Q: What does r2SCAN+rVV10 give for the reaction O-AlH2(NEtMe2)* + NH3 → O-AlH(NH2)(NEtMe2)* + H2 (co-reactant's ligand exchange; following O-H* + AlH3(NEtMe2) → O-AlH2(NEtMe2)* + H2; the grafted Al is bonded to one O of the surface) on α-cristobalite SiO2(101) surface with 4.9 single silanol groups/nm² (periodic cell with a 1.63 nm² cross section) (remark: charges from the smooth valence density)?
A: The effective Bader charge at the TS geometry of the O atom taking part in the reaction is -1.52 e, the effective Bader charge at the TS geometry of the Al atom taking part in the reaction is 2.39 e and the effective Bader charge at the TS geometry of the N atom taking part in the reaction is -1.47 e.

Q: What does TASK give for In on Al's site near the interface of amorphous Al2O3 on amorphous InGaZnO4 (2.0 Å into the amorphous Al2O3 from interface 2, at a site bonded to 4 O) (remark: one site in one model; shallow levels aren't counted)?
A: The only stable charge state within the gap of amorphous InGaZnO4 is 0.00 e.

Task: estimate the r2SCAN molecular dynamics result for one impact of a neutral 15 eV Ar atom on bare TiN(100) (incident along the normal, aimed at a point 0.1 Å from the middle of the widest gap between the top atoms, on a line that passes 1.40 Å from N at the top and 1.58 Å from N at the top, slab at 0 K) (remark: one trajectory, not a mean).
Answer: kinetic energy of the retained atoms at the end of the 209 fs run 4.23 eV, potential energy change at the end of the simulation (209 fs) 4.45 eV and time-integrated power lost through damping to the surrounding solid at the end of the 209 fs trajectory 2.20 eV

Task: estimate the r2SCAN+rVV10 + transition-state theory with a kT/h prefactor result for a Si-centred dangling bond with O₂Si back-bonds near the interface of SiO2 grown on Si(111) (1.4 Å into the amorphous SiO2 from interface 1, total charge 0, reaction: Si-H + HF → Si-F + H2) (remark: one path at one site in one model; the products have a lower arrangement; not checked against measurements).
Answer: base-10 logarithm of the reverse rate constant (s⁻¹) including zero-point energy at 125 °C -11.9 and base-10 logarithm of the reverse rate constant (s⁻¹) including zero-point energy at 400 °C -1.5

Task: estimate the HSE06 ΔSCF on r2SCAN+rVV10 geometries result for a C atom (bonded to 3 H and N) of intact adsorbed MeNH2 on OH-terminated m-HfO2(-111) (terminal OH: 2.3 nm⁻², bridging OH: 2.3 nm⁻²) (areal coverage of 0.76 per square nanometer) (remark: its lab check passed, but had no case like this).
Answer: C 1s core-level binding energy (CLBE, from the surface's pre-adsorption vacuum level, aligned to one measured peak) 291.27 eV

Q: What does r2SCAN+rVV10 on rev-vdW-DF2 geometries give for an ordered monolayer of the thiol C12H26S (R-SH → RS* + ½ H2, R = dodecyl) on bare Ti(0001) (3.85 molecules per nm², 2 per cell) (remark: not checked against measurements; r2SCAN+rVV10's magnetism here may be an artefact)?
A: The work function of the bare surface is 4.62 eV.

Task: estimate the HSE06 result for a nitrogen-for-oxygen substitution neighboring a gallium-for-hafnium substitution (N_{O}–Ga_{Hf}) in HfZrO4 (space group Pc, monoclinic) (polar orthorhombic phase, Hf and Zr in alternate (001) planes, charge +3, spin 1/2, on the O site with 1 Hf and 2 Zr at a mean 2.11 Å, about C1 symmetry, nucleus: O with 1 N at 1.30 Å, 1 Zr at 2.20 Å and 1 Hf at 2.42 Å, 1.3 Å from the atom with the most spin).
Answer: oxygen-17 hyperfine interaction tensor eigenvalue closest to zero 16.4 MHz, ¹⁷O A-tensor eigenvalue of intermediate magnitude 18.6 MHz, principal component of A(¹⁷O) with the largest absolute value -123 MHz and core contribution to the ¹⁷O Fermi contact term 37.6 MHz

Q: What does ωB97X-D3(BJ) give for the product complex of the gas-phase ligand exchange SiF3CH3 + Al(CH3)3 → SiF2(CH3)2 + Al(CH3)2F (singlet)?
A: The Al–F distance (bond formed in the reaction) is 1.70 angstrom and the Mayer bond index of the Al-F bond that the reaction creates is 0.92.

Task: estimate the r2SCAN result for ZrN (space group Fm-3m) (in compression along [111], other stresses relaxed).
Answer: d(Zr–N) of the most stretched bond at compressive strain εc = 10% 2.269 angstrom, d(Zr–N) of the most stretched bond at compressive strain εc = 12% 2.268 angstrom, d(Zr–N) of the most stretched bond at compressive strain εc = 14% 2.267 angstrom, d(Zr–N) of the most stretched bond at compressive strain εc = 16% 2.268 angstrom, d(Zr–N) of the most stretched bond at compressive strain εc = 18% 2.271 angstrom and d(Zr–N) of the most stretched bond at compressive strain εc = 20% 2.277 angstrom

Q: What does RPBE//rev-vdW-DF2 give for atomic O coadsorbed with 9.1 preadsorbed CO per nm² on Ir(211) (simulation cell of 1.09 nm² in the surface plane) (remark: the same calculation in rev-vdW-DF2 missed its lab check on clean surfaces)?
A: The formation energy (reference species: H2O(g), H2(g)) is 1.72 eV and the change in adsorption energy relative to the clean surface (positive = weaker binding) is 1.64 eV.

Q: What does LAK on r2SCAN geometries give for heavily Tl-doped 4H-SiC (P6_3mc) with 6.25% substitution on the C sublattice (3.0×10²¹ cm⁻³) (neutral dopant in a periodic supercell, hexagonal site with 4 Si neighbors, undoped r2SCAN lattice parameters, 3m site symmetry, without SOC) (remark: not checked against measurements; the structure may be peculiar to so small a cell; another form is close in energy, and other methods may prefer it)?
A: The mean energy of the Tl p level in the conduction band relative to the VBM is 3.42 eV, the bottom of the Tl p level in the conduction band (above the valence band edge) is 2.91 eV, the E_top of the Tl p conduction-band level, E − E_VBM is 3.86 eV, the fractional occupation of the Tl p level in the CB is 0.0 % and the share on Tl of the Tl p level in the conduction band is 34 %.

Q: What does r2SCAN give for InAs (space group F-43m, cubic) (under equibiaxial tensile strain in the (100) plane, relaxed along the normal)?
A: The strain energy at 0.8% biaxial strain is 0.9 meV/atom, the strain energy at 2% biaxial strain is 5.3 meV/atom, the strain energy at 4% biaxial strain is 20.4 meV/atom, the strain energy at 6% biaxial strain is 43.8 meV/atom, the strain energy at 8% biaxial strain is 74.2 meV/atom and the strain energy at 10% biaxial strain is 110.8 meV/atom.

Q: What does HSE06-D3(BJ)//r2SCAN+rVV10 give for the reaction F* + H* → HF(g) (recombinative desorption) at two top atoms that face each other across a trough (Ge-F and Ge-H) on otherwise H-saturated Si(110) (1.25 nm² slab cell) (remark: not checked against measurements)?
A: The reaction energy with products at infinite separation is 1.99 eV, the energy change of reaction up to the adsorbed products is 1.81 eV and the desorption energy of the volatile product is 0.18 eV.

Q: What does rev-vdW-DF2 give for the reaction H2* + Br* → HBr* + H* on Si-terminated ZrSi2(021) (axes c < a < b) (remark: not checked against measurements)?
A: The reaction energy for separately adsorbed reactants and products is 1.05 eV.

Q: What does r2SCAN+rVV10//rev-vdW-DF2 give for SiH2I on the Si-terminated (111) surface of NiSi2 precovered with 8.7 Cl/nm² (simulation cell of 1.15 nm² in the surface plane) (remark: the same calculation in rev-vdW-DF2 missed its lab check on clean surfaces; the surface itself rearranges; an adsorbed state may be short-lived)?
A: The reaction energy to form it from the gases SiH4, HI and H2 is -0.08 eV and the change in adsorption energy relative to the clean surface (positive = weaker binding) is 1.61 eV.

Task: estimate the HISS result for a Ge vacancy near the interface of SiO2 on Si0.75Ge0.25(110) strained to Si (4.8 Å into the Si0.75Ge0.25 from interface 1, at a site bonded to 1 Ge + 3 Si) (remark: one site in one model; shallow levels aren't counted; a nearby site is lower; a lower state of another sort isn't counted; the carrier is trapped on other atoms nearby).
Answer: thermodynamically stable charge state for EF at the Si0.75Ge0.25 valence band maximum 0.00 e and stable charge state for the Fermi level at the Si0.75Ge0.25 conduction band minimum -2 e

Task: estimate the r2SCAN+rVV10 result for a surface Ru atom (bonded to 2 H and 9 Ru, and to Hf of the adsorbate; level with the adsorbate-free surface's top heavy atom; one of 2 alike) beside reacted Hf(OEt)4 (turned into C8H21HfO4 (with H from the slab, on Ru)) on Ru(0001) surface with a monolayer of hydrogen adsorbed at fcc hollow sites (areal coverage of 0.63 per square nanometer) (remark: other products may be lower).
Answer: shortest Ru-H bond distance 1.79 angstrom, maximum Ru–H bond length 1.82 angstrom, shortest Ru-Ru bond distance 2.63 angstrom, length of the longest ruthenium–ruthenium bond 2.73 angstrom and bond length between surface Ru and adsorbate Hf 2.96 angstrom

Task: estimate the HSE06 on r2SCAN geometries result for an O atom (neighbours Ga at 1.84 Å (which has 4 O), Zn at 1.89 Å (4 O), Zn at 1.92 Å (4 O); H at 2.26 Å; 2.26 Å from the defect) at interstitial H (charge -1; as H on metal; nearest metals Ga at 1.5 Å, Ga at 2.6 Å, Zn at 2.9 Å, Zn at 3.0 Å and Ga at 3.1 Å) in amorphous Ga-Zn mixed oxide with a molar Ga-to-Zn ratio of 1:2 (remark: such values missed their lab check; a learned potential made the glass; usually not the lowest form at this charge; includes a lasting rearrangement of the glass).
Answer: ¹⁷O C_Q 5.63 MHz and EFG asymmetry parameter η 0.46

Q: What does PBEsol give for randomly placed Si atoms on Al sites in CuAl2 (space group I4/mcm) (6.2 per 100 lattice sites, or 9% of the Al sites)?
A: The mass density is 4.55 g/cm³ and the ΔV/V0 vs. the defect-free crystal with equal site count (uncertainty ≥ 0.5 percentage points) is -1.0 %.

Q: What does r2SCAN with a full core hole give for an O atom (neighbours Zn at 1.93 Å (which has 3 O), Zn at 2.02 Å (4 O), In at 2.10 Å (5 O), In at 2.25 Å (6 O); 2.25 Å from the defect) at an O vacancy (charge +2; the missing O was bonded to 1 In and 3 Zn; nearest metals Zn at 1.9 Å, Zn at 2.1 Å, In at 2.6 Å, Zn at 2.9 Å and Ga at 3.3 Å) in non-crystalline InGaZnO4 formed by cooling at 270 kelvin per picosecond (smeared by 1 eV, energy axis anchored to the peak position measured for ZnO) (remark: not checked against measurements; a learned potential made the glass; includes a lasting rearrangement of the glass)?
A: The O K-edge absorption cross section at the 1st of 3 peaks is 1.09 Mb, the X-ray absorption cross-section σ at the 2nd of 3 O K-edge peaks is 0.83 Mb and the O K-edge XAS peak height (absolute cross section, 3rd of 3 peaks) is 0.44 Mb.

Task: estimate the r2SCAN result for an O atom (neighbours Ga at 1.88 Å (which has 4 O), Ga at 1.93 Å (3 O), Zn at 2.07 Å (4 O), Zn at 2.09 Å (4 O); 3.27 Å from the defect) at an O vacancy holding one H (charge 0; as H on metal; the missing O was bonded to 1 Ga and 2 Zn; nearest metals Ga at 1.8 Å, Zn at 1.9 Å, Zn at 1.9 Å, Zn at 3.2 Å and Zn at 3.3 Å) in amorphous Ga-Zn mixed oxide with a molar Ga-to-Zn ratio of 1:5 (remark: a learned potential made the glass; it may ionize in a larger cell; this form is never the stable one in HSE06).
Answer: s-orbital spin population in the atom's PAW sphere 0.011 electrons and p component of the local spin magnetization in the PAW sphere 0.047 electrons

Task: estimate the RPBE on r2SCAN geometries result for an additional rhenium atom in the amorphous Ru70Ta30 matrix (relaxation started from the biggest holes in the network, averaged over sites) (remark: the same calculation in r2SCAN missed its lab check; a learned potential made the glass; single hops understate the barrier to diffusion).
Answer: minimum single-hop barrier 1.53 eV

Task: estimate the harmonic transition-state theory on rev-vdW-DF2 result for the decomposition of adsorbed WO2 to adsorbed WO and adsorbed O on silicon-terminated tetragonal WSi2(112) with 12.1 preadsorbed oxygen atoms per square nanometer (simulation cell of 1.24 nm² in the surface plane) (remark: this method missed its lab check on clean surfaces' barriers; the surface itself rearranges; the layer rearranges into a higher form than its reference, and a lower one may exist; may include a further rebuilding of the surface; any barrier to entering the layer is left out; no saddle, and the path may rise further).
Answer: log10 of the reactive uptake coefficient at 300 °C, excluding site blocking by the layer 0.0

Task: estimate the r2SCAN result for Y located at the Σ5 (001) twist grain boundary of bcc Mo (0.99 nm² per solute atom) (remark: only its sign was checked against measurements).
Answer: Δ(2γ_int) per solute atom in the Rice-Wang model, solute in the as-cleaved position (negative = embrittling) -1.98 eV and ΔW_sep (solute at its as-cleaved surface site) -0.32 J/m^2

Task: estimate the ωB97X-D3(BJ) result for the gas-phase ligand exchange TiH(CH3)Cl2 + SiH4 → TiH2(CH3)Cl + SiH3Cl.
Answer: entropy of activation at 298 K and 1 bar (singlet pathway, from separated reactants) -148.2 J/(mol K) and zero-point energy of the singlet transition state relative to the separated reactants 5.2 kJ mol⁻¹

Q: What does r2SCAN give for an O atom (bonded to 1 In, 1 Ga and 2 Zn; 3.53 Å from the defect) at interstitial H (charge -1; as a hydroxyl; nearest metals Ga at 2.4 Å, Zn at 2.4 Å, Ga at 2.5 Å, Ga at 2.5 Å and In at 2.8 Å) in amorphous In-Ga-Zn-O (In:Ga:Zn = 1:4:1) (remark: such values missed their lab check; a learned potential made the glass; metals trap two of the electrons, and in HSE06 such forms are almost never as stable as charge +1)?
A: The ¹⁷O C_Q is 4.15 MHz and the EFG asymmetry parameter η is 0.27.

Task: estimate the optB88-vdW//rev-vdW-DF2 result for the dissociation of adsorbed SiCl2CH2CHCH2 into adsorbed SiClCH2CHCH2 and Cl on Ni/Si-terminated NiSi(010) (b < a < c setting) (remark: the same calculation in rev-vdW-DF2 missed its lab check).
Answer: intrinsic activation energy of the surface step, from the adsorbed reactant 0.31 eV

Task: estimate the RPBE on r2SCAN geometries result for dissolved Ir in Ni2Si (space group Pnma) (rich limits set by the pure elements or spontaneous vacancies, ignoring other compounds) (remark: not checked against measurements; the whole cell distorts, so it may depend on the cell's size; this route is in doubt).
Answer: activation energy for interstitial diffusion at equilibrium under Ni-rich conditions, referenced to the most stable site 4.25 eV and activation energy for interstitial diffusion at equilibrium under Si-rich conditions, referenced to the most stable site 5.02 eV

Q: What does DD-PBE0 on HSE06 geometries give for Bi on Ge's site next to P on Ge's site in diamond-cubic Ge (space group Fd-3m) (at the measured lattice, charge +1, spin 1/2, about Cs symmetry, nucleus: Ge with 4 Ge at 2.44 to 2.45 Å, 8.35 Å from the atom with the most spin, mean of 2 alike) (remark: this charge is never the stable one)?
A: The integrated spin magnetization in the atom's Voronoi volume is 0.018 electrons.

Task: estimate the r2SCAN-D4/SMD//B3LYP-D4 result for the aqueous cleavage of the Si-H bond of Si(OSiH3)(SiH3)2-H (a cluster model of silicon's native oxide) by F⁻ with NH4⁺ (associative reaction path, 1 M etchant as a preformed complex, 3 added explicit waters) (remark: this method missed its lab check; no saddle was found, so a constrained structure stands in for it).
Answer: relative Gibbs energy of TS1 (Si-F formation, 25 °C, separated reactants taken as zero) 56.0 kJ mol⁻¹

Task: estimate the r2SCAN on HSE06 geometries result for a phosphorus-for-oxygen substitution (P_{O}) in bixbyite In2O3 (charge +2, spin 1/2, about C1 symmetry, nucleus: In with 6 O at 2.10 to 2.26 Å, 3.26 Å from the atom with the most spin) (remark: this charge is never the stable one).
Answer: CQ(¹¹⁵In) 167 MHz and integrated spin magnetization in the atom's Voronoi volume 0.004 electrons

Q: What does ωB97M-V/SMD//B3LYP-D4 give for the second transition state in the aqueous oxidation of the Si-Si bond of SiH(OH)-Si on an edge of a ten-atom cage cut from silicon and capped with H, as on a (100) face (a cluster model of silicon) by H2SO5 (3 further explicit waters, etchant at 1 mol/L, its parts already together, multistep oxidation; at this point: Si-O forms, Si-Si breaks, O-O breaks and H transfer)?
A: The Si–Si(leaving group) Wiberg bond index is 0.80, the IAO net charge q(Si) of the central atom is 0.92 e and the leaving-silicon IAO charge is -0.01 e.